a photodiode's simulation (drift-diffusion, with HSE06's gap and AMSET on r²SCAN's bands) predicts that Y16O21N2 [P1] (wavelength: 266, thickness: 1000, diameter: 30, bias: 2, gap: HSE06, bands: semilocal) has a photodiode f_3dB of 4.16 GHz, a photodiode quantum efficiency (QE) at 266 nm of 98 %, a bandwidth-efficiency product (BEP) of 4.08 GHz and a J_sat of 1006.9 A/cm².
a photodiode's simulation (drift-diffusion, with HSE06's gap and AMSET on r²SCAN's bands) gives InBa2HO3 [P4/nmm] (wavelength: 266, thickness: 1200, diameter: 40, bias: 3, gap: HSE06, bands: semilocal) a photodiode f_3dB of 3.48 GHz, a photodiode quantum efficiency (QE) at 266 nm of 100 %, a bandwidth-efficiency product (BEP) of 3.48 GHz and a J_sat of 834.8 A/cm².
a photodiode's simulation (drift-diffusion, with HSE06's gap and AMSET on r²SCAN's bands) predicts that CaO [P6_3/mmc] (wavelength: 193, thickness: 2000, diameter: 50, bias: 3, gap: HSE06, bands: semilocal) has a photodiode f_3dB of 6.55 GHz, a photodiode quantum efficiency (QE) at 193 nm of 100 %, a bandwidth-efficiency product (BEP) of 6.55 GHz and a J_sat of 372.4 A/cm².
a photodiode's simulation (drift-diffusion, with HSE06's gap and AMSET on r²SCAN's bands) predicts that CaAs2O6 [P-31m] (wavelength: 200, thickness: 2000, diameter: 80, bias: 5, gap: HSE06, bands: semilocal) has a photodiode f_3dB of 4.97 GHz, a photodiode quantum efficiency (QE) at 200 nm of 100 %, a bandwidth-efficiency product (BEP) of 4.97 GHz and a J_sat of 515.9 A/cm².
a photodiode's simulation (drift-diffusion, with HSE06's gap and carriers and r²SCAN+rVV10's spectrum) gives Te3Se [C2] a photodiode f_3dB of 59.99 GHz, a bandwidth-efficiency product (BEP) of 59.98 GHz, a J_sat of 18785.2 A/cm² and a photodiode quantum efficiency (QE) at 940 nm of 100 %.
a photodiode's simulation (drift-diffusion, with HSE06's gap and AMSET on r²SCAN's bands) predicts that SnCaN2 [R-3m] (wavelength: 355, thickness: 2000, diameter: 50, bias: 3, gap: HSE06, bands: semilocal) has a photodiode f_3dB of 13.64 GHz, a photodiode quantum efficiency (QE) at 355 nm of 100 %, a bandwidth-efficiency product (BEP) of 13.64 GHz and a J_sat of 1775.1 A/cm².
a photodiode's simulation (drift-diffusion, with HSE06's gap and AMSET on r²SCAN's bands) gives AlZnAuLi3As3 [C222_1] (wavelength: 780, thickness: 2500, diameter: 30, bias: 5, gap: HSE06, bands: semilocal) a photodiode f_3dB of 18.59 GHz, a photodiode quantum efficiency (QE) at 780 nm of 100 %, a bandwidth-efficiency product (BEP) of 18.59 GHz and a J_sat of 2302.3 A/cm².
a photodiode's simulation (drift-diffusion, with HSE06's gap and AMSET on r²SCAN's bands) predicts that SrAl2C2 [P-3m1] (wavelength: 405, thickness: 400, diameter: 20, bias: 0.8, gap: HSE06, bands: semilocal) has a photodiode f_3dB of 20.52 GHz, a photodiode quantum efficiency (QE) at 405 nm of 100 %, a bandwidth-efficiency product (BEP) of 20.52 GHz and a J_sat of 3953.9 A/cm².